Calculated properties

* rock-salt barium telluride (No. 225): Boltzmann equation in r²SCAN relative coherence contribution to the lattice thermal conductivity at 300 K (BTE, r2SCAN) 0.54 %, κ_L,max/κ_L,min at 300 K (r2SCAN, BTE) 1.00, lattice contribution to the thermal conductivity along the least conducting axis at 300 K, calculated by solving the BTE with the r²SCAN functional 8.32 W m⁻¹ K⁻¹, mean relative phonon linewidth at 300 K (BTE, r2SCAN) 0.96 %, direction-averaged lattice contribution to the thermal conductivity at 300 K from Boltzmann transport theory at the r2SCAN level 8.32 W m⁻¹ K⁻¹, isotropically averaged lattice contribution to the thermal conductivity for a crystallite size of 50 nm at 300 K (DFT, r2SCAN) 4.5 W m⁻¹ K⁻¹
* Cu2Ga2Se3S (C2): Boltzmann equation in r²SCAN+rVV10 relative coherence contribution to the lattice thermal conductivity at 300 K (BTE, r2SCAN) 1.25 %, κ_L,max/κ_L,min at 300 K (r2SCAN, BTE) 1.14, lattice contribution to the thermal conductivity along the least conducting axis at 300 K, calculated by solving the BTE with the r²SCAN functional 7.13 W m⁻¹ K⁻¹, mean relative phonon linewidth at 300 K (BTE, r2SCAN) 1.92 %, direction-averaged lattice contribution to the thermal conductivity at 300 K from Boltzmann transport theory at the r2SCAN level 7.69 W m⁻¹ K⁻¹
* HgCdTeSe (R3m): Boltzmann equation in r²SCAN+rVV10 relative coherence contribution to the lattice thermal conductivity at 300 K (BTE, r2SCAN) 8.68 %, mean relative phonon linewidth at 300 K (BTE, r2SCAN) 7.43 %
* K₃AuSn₄ (No. 59): Boltzmann equation in r²SCAN+rVV10 relative coherence contribution to the lattice thermal conductivity at 300 K (BTE, r2SCAN) 11.54 %, κ_L,max/κ_L,min at 300 K (r2SCAN, BTE) 2.64, lattice contribution to the thermal conductivity along the least conducting axis at 300 K, calculated by solving the BTE with the r²SCAN functional 0.46 W m⁻¹ K⁻¹, mean fractional phonon linewidth ⟨Γ/ω⟩ at T = 300 K from vdW-corrected r²SCAN 5.0 %, direction-averaged lattice contribution to the thermal conductivity at 300 K from Boltzmann transport theory at the r2SCAN level 0.72 W m⁻¹ K⁻¹
* SrGeTeO₆ (No. 149): Boltzmann equation in r²SCAN relative coherence contribution to the lattice thermal conductivity at 300 K (BTE, r2SCAN) 2.02 %, κ_L,max/κ_L,min at 300 K (r2SCAN, BTE) 2.16, minimum over directions of the r2SCAN lattice thermal conductivity (LTC) at 300 K 5.68 W m⁻¹ K⁻¹, mean relative phonon linewidth at 300 K (BTE, r2SCAN) 1.07 %, direction-averaged lattice contribution to the thermal conductivity at 300 K from Boltzmann transport theory at the r2SCAN level 10.09 W m⁻¹ K⁻¹
* InVO4 (Cmcm): Boltzmann equation in r²SCAN relative coherence contribution to the lattice thermal conductivity at 300 K (BTE, r2SCAN) 1.79 %, κ_L,max/κ_L,min at 300 K (r2SCAN, BTE) 1.61, lattice contribution to the thermal conductivity along the least conducting axis at 300 K, calculated by solving the BTE with the r²SCAN functional 9.26 W m⁻¹ K⁻¹, mean relative phonon linewidth at 300 K (BTE, r2SCAN) 1.53 %, direction-averaged lattice contribution to the thermal conductivity at 300 K from Boltzmann transport theory at the r2SCAN level 11.89 W m⁻¹ K⁻¹, isotropically averaged lattice contribution to the thermal conductivity for a crystallite size of 20 nm at 300 K (DFT, r2SCAN) 3.62 W m⁻¹ K⁻¹
* BaBi2O6 (P-31m): Boltzmann equation in r²SCAN relative coherence contribution to the lattice thermal conductivity at 300 K (BTE, r2SCAN) 3.28 %, κ_ph anisotropy (most conductive over least conductive direction) at T = 300 K in r2SCAN 1.9, minimum over directions of the r2SCAN lattice thermal conductivity (LTC) at 300 K 2.60 W m⁻¹ K⁻¹, mode-averaged phonon linewidth normalized by frequency at 300 K with the r2SCAN meta-GGA 1.5 %, direction-averaged lattice contribution to the thermal conductivity at 300 K from Boltzmann transport theory at the r2SCAN level 4.17 W m⁻¹ K⁻¹
* chrysoberyl (beryllium aluminate): Boltzmann equation in r²SCAN relative coherence contribution to the lattice thermal conductivity at 300 K (BTE, r2SCAN) 3.00 %, κ_L,max/κ_L,min at 300 K (r2SCAN, BTE) 1.71, lattice contribution to the thermal conductivity along the least conducting axis at 300 K, calculated by solving the BTE with the r²SCAN functional 20.14 W m⁻¹ K⁻¹, mean relative phonon linewidth at 300 K (BTE, r2SCAN) 0.60 %, directionally averaged lattice contribution to the thermal conductivity at 300 K (DFT, r2SCAN) 28.3 W m⁻¹ K⁻¹; vs experimental value: thermal conductivity 0.23 W/(cm K) (alexandrite, 300 K)
* orthorhombic dicalcium stannide: Boltzmann equation in r²SCAN relative coherence contribution to the lattice thermal conductivity at 300 K (BTE, r2SCAN) 8.73 %, κ_ph anisotropy (most conductive over least conductive direction) at T = 300 K in r2SCAN 1.27, minimum over directions of the r2SCAN lattice thermal conductivity (LTC) at 300 K 1.29 W m⁻¹ K⁻¹, mode-averaged phonon linewidth normalized by frequency at 300 K with the r2SCAN meta-GGA 2.2 %, direction-averaged lattice contribution to the thermal conductivity at 300 K from Boltzmann transport theory at the r2SCAN level 1.45 W m⁻¹ K⁻¹
* Cd₂Sn₂As₃P (No. 5): Boltzmann equation in r²SCAN+rVV10 relative coherence contribution to the lattice thermal conductivity at 300 K (BTE, r2SCAN) 0.80 %, κ_L,max/κ_L,min at 300 K (r2SCAN, BTE) 1.10, lattice contribution to the thermal conductivity along the least conducting axis at 300 K, calculated by solving the BTE with the r²SCAN functional 7.80 W m⁻¹ K⁻¹, mean relative phonon linewidth at 300 K (BTE, r2SCAN) 1.27 %, direction-averaged lattice thermal conductivity κ_L at 300 K from dispersion-corrected r2SCAN 8.2 W m⁻¹ K⁻¹
* Ba₂NdSbO₆ (No. 148): Boltzmann equation in r²SCAN relative coherence contribution to the lattice thermal conductivity at 300 K (BTE, r2SCAN) 25.78 %, κ_L,max/κ_L,min at 300 K (r2SCAN, BTE) 1.08, lattice contribution to the thermal conductivity along the least conducting axis at 300 K, calculated by solving the BTE with the r²SCAN functional 1.38 W m⁻¹ K⁻¹, mean relative phonon linewidth at 300 K (BTE, r2SCAN) 4.45 %, directionally averaged lattice contribution to the thermal conductivity at 300 K (DFT, r2SCAN) 1.41 W m⁻¹ K⁻¹
* La2MgSnO6 (P21/c): Boltzmann equation in r²SCAN relative coherence contribution to the lattice thermal conductivity at 300 K (BTE, r2SCAN) 8.33 %, κ_L,max/κ_L,min at 300 K (r2SCAN, BTE) 1.19, lattice contribution to the thermal conductivity along the least conducting axis at 300 K, calculated by solving the BTE with the r²SCAN functional 4.21 W m⁻¹ K⁻¹, mean relative phonon linewidth at 300 K (BTE, r2SCAN) 2.46 %, directionally averaged lattice contribution to the thermal conductivity at 300 K (DFT, r2SCAN) 4.66 W m⁻¹ K⁻¹